Calculated properties

* intermetallic Ta$_{5}$Co$_{4}$Mo [P4/mmm]: DFT-PBEsol (remark: without LO-TO splitting) highest zone-center phonon frequency 243 cm⁻¹
* cesium molybdenum fluoride Cs$_{2}$MoF$_{6}$ [P$\bar{3}$m1]: DFT-PBEsol net magnetic moment 0.22 μB per atom
* gold silver antimonide Au$_{5}$Ag$_{4}$Sb [P3m1]: DFT (LDA) (remark: doubtful: it includes the strain energy of another functional's geometry) formation energy 0.28 eV per atom
* magnesium beryllium zinc telluride MgBeZn$_{2}$Te$_{4}$ [P3m1]: PET-MAD-S 1.6 (machine-learned potential) shear modulus (Hill average) 21.72 GPa, Young's modulus (Hill average) 56.03 GPa, elastic constant C11 75.25 GPa, elastic constant C12 30.91 GPa, elastic constant C13 23.16 GPa, elastic constant C33 95.63 GPa
* AlP$_{2}$N$_{3}$ [P$\bar{3}$m1]: rev-vdW-DF2 volume 12.4 Å³ per atom
* tungsten vanadium oxide WV$_{2}$O$_{6}$ [C2], ferromagnetic: DFT (LDA) (remark: doubtful: it includes the strain energy of another functional's geometry) formation energy -2.24 eV per atom
* NbPt3S3Se5 [P3m1]: GFN1-xTB (tight binding) (remark: doubtful: this method may have relaxed the cell to another structure than the given one) density of states within about 0.4 eV of the Fermi level 0.809 states/eV per atom
* intermetallic CrNi$_{6}$Sn [P4/mmm]: DFT-r2SCAN density of states within about 0.2 eV of the Fermi level 0.993 states/eV per atom, spin polarisation near the Fermi level 48.53 %, largest spin moment on one atom 2.599 μB
* MnGe$_{4}$S$_{5}$ [I4], in the MnGe$_{4}$Se$_{5}$ lattice: PET-OMat-S (machine-learned potential) elastic constant C44 3.53 GPa, Poisson's ratio (Hill average) 0.216, longitudinal speed of sound in a polycrystal 2.684 km/s, transverse speed of sound in a polycrystal 1.616 km/s, elastic Debye temperature 187.4 K
* intermetallic Y$_{2}$Ru$_{3}$Cu [R$\bar{3}$m], (0001)-plane biaxial strain: +3.6%, cell clamped out of plane: DFT-PBEsol density of states within about 0.2 eV of the Fermi level 1.188 states/eV per atom, energy relative to the unstrained cell 50.45 meV/atom, mean in-plane stress, positive in tension 12.15 GPa
* cesium bismuth telluride CsBiTe$_{2}$ [R3m]: DFT-PBEsol (remark: without LO-TO splitting) highest zone-center phonon frequency 126 cm⁻¹
* intermetallic Ti$_{3}$Ga$_{4}$ [Immm], ε_[100] = +2%, uniaxial: PET-OMAD-S (machine-learned potential) energy relative to the unstrained cell 1.953 meV/atom, uniaxial stress, positive in tension 1.996 GPa